DFT results

Crystal	Symmetry	Case	Method	Result	lab value
Cu3Au-type Pt$_{3}$V	-	+3% [001] uniaxial strain	WC	density of states within about 0.2 eV of the Fermi energy 1.126 states/eV per atom; mean Fermi velocity ⟨v$_{F}$⟩ 2.392 10⁵ m/s; spin polarization near the Fermi level 73.96 %; maximum local spin moment 1.428 μ_B	unstrained Pt3V (phase not stated): ordered moment 1 μB (for V, 1.7 K, atomically ordered)
ZrSn$_{2}$Se$_{6}$	No. 148	-	r2SCAN+D3(BJ)	volume 26.5 Å³/atom	-